r2SCAN run on Cu₃Si₂ (space group R3̄m), (101̄1) slab, d_slab = 9.3 Å finished: density of states within about 0.2 eV of the Fermi energy = 0.296 states/eV per atom
HISS run on Ag₃CuAl₃ (space group I4mm) finished: density of states within about 0.2 eV of the Fermi energy = 0.208 states/eV per atom
PBEsol run on ZrNi₂Sn (space group P6₃/mmc), (112̄0) slab, d_slab = 10.6 Å finished: density of states within about 0.2 eV of the Fermi energy = 0.744 states/eV per atom
r2SCAN run on CaScSe₂ (space group P4/mmm), (110) slab, d_slab = 11.2 Å (remark: doubtful) finished: density of states within about 0.2 eV of the Fermi energy = 0.451 states/eV per atom
HSE06 run on ThCr2Si2-type SrCo₂Si₂, (100) slab, d_slab = 3.9 Å finished: density of states within about 0.2 eV of the Fermi energy = 0.455 states/eV per atom
LDA run on Au₂Al, slab model of the (001) surface, about 11 Å thick, with silver in place of the outermost gold finished: density of states within about 0.2 eV of the Fermi energy = 0.256 states/eV per atom
r2SCAN run on Mg₂LaAu₄Zn (space group R3̄m), (112̄0) slab, d_slab = 6.8 Å finished: density of states within about 0.2 eV of the Fermi energy = 0.569 states/eV per atom
r2SCAN+D3(BJ)+SOC run on MoRh₂Al (space group P4/mmm), (110) slab, d_slab = 4.0 Å finished: density of states within about 0.2 eV of the Fermi energy = 1.017 states/eV per atom